formula, symmetry, case, functional, remark, result
coherent GaP/Si(001) heterostructure with GaP strained to the substrate, -, Si atom (bonded to 2 P at 2.30 Å and 2 Si at 2.33 Å; at the interface) in a stack, PBEsol ΔSCF on HSE06 geometries, atoms' shifts narrowly missed their lab check; one small model of the interface; the frozen core made Si's shifts 12% too large in test molecules, "silicon 2p binding energy minus its average over the interior of the Si layer 0.83 eV; Si 2p binding energy shift without final-state screening, measured from the average line inside the silicon 0.76 eV; ΔBE(Si 2p) from final-state screening (vs. silicon interior average) 0.07 eV"
aqueous cleavage of the Si-O bond of Si(OH)2-O in the ring Si(OH)2O(SiH2O)3 (a cluster model of SiO2) by water, -, "associative pathway in pure water, 3 extra explicit H2O", ωB97M-V/C-PCM//B3LYP-D4, this method missed its lab check, "Gibbs free energy barrier at 25 °C (largest rise from the reactants or any preceding minimum) 95.9 kJ/mol; log₁₀(k_TST/s⁻¹) per bond (pure H₂O, 25 °C) -4.0"
monoclinic HfO2, No. 14, "interstitial H atom adjacent to an interstitial H atom, N↑ − N↓ equivalent to 1 μB at q = +1 and 0 μB at q = 0, higher-lying local minimum at q = +1", HSE06, one charge is never the lowest (negative U), "generalized coordinate change ΔQ, charge states +1/0 4.13 amu^½ Å; maximum displacement of any atom between the q = +1 and q = 0 geometries 0.82 Å"
gas-phase ion-pair formation e⁻ + MoCl(NMe2) → Mo(NMe2)⁺ + Cl⁻ + e⁻, -, -, r2SCAN-D4//ωB97X-D3(BJ), not checked against measurements, 0 K thermochemical threshold energy 7.10 eV
CH2CHCHCH2/Ir(211) adsorption system, -, -, detailed balance with unit sticking on r2SCAN+rVV10//rev-vdW-DF2, the same calculation in rev-vdW-DF2 missed its lab check on binding energies, log10 k_des (s⁻¹) at 200 °C -21.8; log10 k_des (s⁻¹) at 300 °C -14.9; log10 k_des (s⁻¹) at 400 °C -10.0
hydroxylated m-ZrO2(001) (7.5 bridging OH nm⁻²), -, "reaction O-H* + Hf(NMe2)4 → O-Hf(NMe2)3* + HNMe2 (first ligand exchange), 1.07 nm² surface cell", RPBE//r2SCAN+rVV10, not checked against measurements, "reaction energy ΔE, separated reactants → separated products 0.04 eV; energy change from the separated reactants to the separated products, at the energetically preferred site found -0.35 eV; reaction energy to the adsorbed product state, referenced to the separated reactants, before desorption 0.50 eV; ΔE_des of the gaseous product -0.46 eV"
non-crystalline In–Ga–Zn oxide with [In]:[Ga]:[Zn] = 1:3:2, -, "O atom (neighbours Ga at 1.87 Å (which has 4 O), Ga at 1.92 Å (3 O), In at 2.09 Å (5 O); 2.3 Å from the defect) at an O vacancy (charge 0; the missing O was bonded to 1 In, 1 Ga and 1 Zn; nearest metals Ga at 1.4 Å, Zn at 1.6 Å, In at 2.4 Å, Ga at 3.1 Å and In at 3.4 Å)", HSE06 on r2SCAN geometries, such values missed their lab check; a learned potential made the glass, C_Q (e²qQ/h) of ¹⁷O 6.31 MHz; electric field gradient asymmetry parameter 0.20
β-Si3N4(0001) with 6.0 NH2 and 6.0 NH per nm², -, "O atom (in O2; bonded to O) of reacted O3 (split into O2 (on Si) and H2NO (with NH2 from the slab, with no bond to the surface)), coverage 0.67 per nm²", PBEsol ΔSCF on r2SCAN+rVV10 geometries, "not checked against measurements; other products may be lower; less sure, as electrons probably drifted into a level that the hole pulls down", core-level O 1s binding-energy shift (relative to O bonded to 2 O in gaseous O3) -11.30 eV
P at the coincidence interface of Mo(110) with Ru(0001), -, "one solute atom per 1.05 nm², matched at 15:16 surface cells, rotated by 24.7°, Ru strained by 3% and 0.9%", PBEsol, "the same calculation in r2SCAN missed its lab check; an idealized interface, with no sites tried inside the Ru", "change in ideal work of separation per segregant atom, Rice-Wang thermodynamic model, segregant on the Ru fracture surface (negative if embrittling) -1.03 eV"
bare NiAl(110), -, "O atom (in C5CrO5; bonded to C; one of 4 alike) of reacted Cr(CO)6 (split into C5CrO5 (on Al and Ni) and CO (on Ni)), coverage 1.08 per nm²", r2SCAN ΔSCF on r2SCAN+rVV10 geometries, "its lab check passed, but had no case like this; other products may be lower", "O 1s BE (vs. EF, one-point calibration to experiment) 531.93 eV"
(111)-oriented polar orthorhombic Hf0.5Zr0.5O2 (space group Pca2_1) between short-circuited (0001)-oriented ruthenium electrodes, -, "hcp ruthenium strained onto a cation-ordered film of 6 cation planes, sharp-interface monodomain model, P relative to the cubic CaF₂-type structure, 1/2 fluorine atom inserted per terminal cation at the upper interface, polarized from bottom to top", PBEsol with a finer k-mesh on r2SCAN+rVV10 geometries, the same calculation in HSE06 missed its lab check, electron barrier height for polarization directed away from the interface 1.61 eV; φBn at the interface where P points from the film into the electrode 1.83 eV; hole SBH at the interface on the tail side of the polarization vector 2.46 eV; Schottky barrier for holes ΦBp (P toward the contact) 2.24 eV
non-crystalline In–Ga–Zn oxide with [In]:[Ga]:[Zn] = 1:3:6, -, "O atom (bonded to 1 Ga and 3 Zn; to 4 Zn without the defect; 2.93 Å from the defect) at an O vacancy (charge 0; the missing O was bonded to 2 Ga and 1 Zn; nearest metals Ga at 1.3 Å, Ga at 1.3 Å, Zn at 3.0 Å, Zn at 3.0 Å and Zn at 3.5 Å)", LAK on r2SCAN geometries, such values missed their lab check; a learned potential made the glass; includes a lasting rearrangement of the glass, C_Q (e²qQ/h) of ¹⁷O -2.90 MHz
amorphous In-Ga-O with In:Ga = 1:1, -, O atom (of those within 4 Å) whose 1s level changes most at an O vacancy (charge +2), LAK with a full core hole on r2SCAN geometries, such values missed their lab check; a learned potential made the glass; some sites include a lasting rearrangement of the glass, "mean O K-edge absorption onset over 16 sites (cross-section threshold 0.25 Mb, 1 eV broadening, calibrated to the measured ZnO peak) 531.92 eV; O K-edge XANES onset energy (minimum across 16 sites, 0.25 Mb cross-section criterion, 1 eV broadening, energy scale aligned with the measured ZnO peak) 530.93 eV; upper end of the range of oxygen K-edge onsets across 16 sites (defined at 0.25 Mb, 1 eV spectral broadening, energy axis calibrated with the measured ZnO peak) 532.55 eV; 1σ scatter of the O K-edge XAS onset over 16 sites 0.46 eV; O K-edge absorption onset averaged over the 4 sites bonded to 2 In and 1 Ga (0.25 Mb threshold, 1 eV broadening, calibrated to the measured ZnO peak) 531.64 eV; O K-edge absorption onset averaged over the 6 sites bonded to 1 In and 2 Ga (0.25 Mb threshold, 1 eV broadening, calibrated to the measured ZnO peak) 532.19 eV"
"single Al atom on defective monolayer h-BN (free-standing, 4-atom vacancy: one B and its three first neighbours)", -, -, r2SCAN+rVV10, not checked against measurements, out-of-plane migration barrier through the layer from the landing site 1.60 eV
orthorhombic intermetallic HfAl, No. 63, "hop of a host Hf atom into an adjacent Hf vacancy, d = 3.28 Å, Δ(x, y, z) = (0.5, 0.17, 0.5) in fractional coordinates", r2SCAN + a wind-force scattering model, this method missed its lab check; its sign is often wrong in transition metals, "wind effective charge–resistivity product K for current along the hop direction (negative if the atom is pushed with the electrons) 59 uOhm cm; electromigration wind-force coefficient K, Z*_wind × ρ, with j ∥ a (negative = force in the direction of electron flow) 153 uOhm cm; electron-wind coefficient K = Z*_wind ρ for current along b (negative for a push along the electron flow) -119 uOhm cm; electromigration wind coefficient K, ρ × Z*_wind, with j ∥ c (negative = force in the direction of electron flow) 143 uOhm cm"
"bare Si(100), with buckled dimers (p(2×2)) versus amorphous Si2N2O with 1.7 NH2, 3.4 OH and 3.4 NH per nm²", -, "initial uptake of Si2H6 with no inhibitor, 10 Pa precursor partial pressure", transition-state theory on optB88-vdW//r2SCAN+rVV10 (no better than guessing on published processes), "r2SCAN+rVV10 missed its lab check on sticking probabilities; first steps on ideal surfaces, not a film's selectivity; one patch of a glass that a learned potential made; the limits are for a further step that takes 1 s or no time; the slab has a lower form; this approach missed its lab check on selectivity", lower bound of the common logarithm of the bare Si to Si2N2O uptake-rate ratio at T = 500 °C 5.7; lower bound of the common logarithm of the bare Si to Si2N2O uptake-rate ratio at T = 600 °C 4.9; upper bound of log₁₀ of the uptake rate on bare silicon relative to Si2N2O at 500 °C 7.5; upper bound of log₁₀ of the uptake rate on bare silicon relative to Si2N2O at 600 °C 6.5
non-crystalline InGaZnO4 formed by cooling at 3 kelvin per picosecond, -, "Zn atom (neighbours O at 1.92, 1.99 and 2.14 Å; H at 1.66 Å; nearest metal Ga at 2.94 Å; 1.66 Å from the defect) at an O vacancy holding two H (charge 0; as two H on metals; the missing O was bonded to 3 In and 1 Zn; nearest metals Zn at 1.9 Å, In at 2.2 Å, In at 2.2 Å, In at 2.3 Å and Ga at 3.1 Å)", r2SCAN ΔSCF, not checked against measurements; a learned potential made the glass, core-electron binding energy shift ΔCEBE of Zn 2p from the Zn mean in the defect-free film 0.19 eV
W(110) (clean surface), -, "C atom (in C4F3; bonded to F and C, and to 2 W of the surface) of reacted hexafluorobutadiene (split into 3 × F (on W) and C4F3 (on W)), surface coverage 0.88 nm⁻²", r2SCAN+rVV10, other products may be lower, C–F bond length 1.37 Å; carbon–carbon bond length 1.40 Å; minimum C–W bond distance to the substrate 2.15 Å; maximum C–W bond distance to the substrate 2.35 Å; height above the topmost non-hydrogen atom of the adsorbate-free surface 1.9 Å
cubic SiC, No. 216, "knocked-on carbon atom, primary knock-on atom with 4 bonds to silicon, 0 K simulation cell of 184 atoms, launched roughly 3° off [100] and 52° from head-on toward a bonded neighbor, launch line passing 0.2 Å from the carbon atom 4.3 Å ahead", r2SCAN molecular dynamics, not checked against measurements; from the kinematics of one head-on collision with a free atom, "lowest Xe ion impact energy that can deliver the threshold recoil for any residual damage 58.6 eV; knock-on threshold Eth (incident electron energy, any stable defect) 90.5 keV"
single oxygen vacancy with an added NH unit near the amorphous HfO2/amorphous In2O3 heterointerface, -, at a depth of 2.4 Å in amorphous In2O3 from interface 1, HISS, one site in one model; a lower structure may be missing; the passivant doesn't stay bonded at the defect; includes a wider rearrangement of the stack; not checked against measurements, "reaction energy of passivation referenced to N2 and H2 molecules (exothermic < 0), Fermi level at amorphous In2O3 mid-gap 0.70 eV; passivation reaction energy (negative if exothermic) from NH3, releasing H2, Fermi level at mid-gap of amorphous In2O3 1.92 eV"
gas-phase dissociation InMe3(NCMe)⁺ → InMe2(NCMe) + CH3⁺, -, NCMe: acetonitrile, ωB97M-V//ωB97X-D3(BJ), not checked against measurements, dissociation energy D_0 5.36 eV
BuNH2 adsorbed on amorphous SiO2 with 4.1 OH per nm², -, "adsorbed as the whole molecule, 0.69 per square nanometre", r2SCAN+rVV10, "one small patch, and a learned potential made the glass; the surface is metastable, as it has a lower form", E_def(surface) 0.51 eV; adsorbate deformation energy 0.06 eV; interaction energy of the deformed adsorbate and surface -1.88 eV; nonlocal correlation contribution to the adsorption energy (dispersion) -0.41 eV
dissociation of adsorbed Mo(OH)Cl4 into MoOCl4* and H* on Si-terminated Mo3Si(110), -, -, harmonic transition-state theory on optB88-vdW//rev-vdW-DF2, the same calculation in rev-vdW-DF2 missed its lab check on barriers, "200 °C forward rate constant, log10(k/s⁻¹) 3.6; 300 °C forward rate constant, log10(k/s⁻¹) 5.2; 400 °C forward rate constant, log10(k/s⁻¹) 6.4; lg(k_rev/s⁻¹) at 300 °C, site-normalised, unit coverages 4.8"
gas-phase reaction Ag(hfac)(SMe2) → Ag(hfac) + Me2S, -, hfac: hexafluoroacetylacetonato, a collision-limit estimate on ωB97M-V//PBE0-D3(BJ), not checked against measurements, "log10 k∞ (s⁻¹), upper bound, 200 °C 6.0; log10 k∞ (s⁻¹), upper bound, 300 °C 8.2; log10 k∞ (s⁻¹), upper bound, 400 °C 9.7"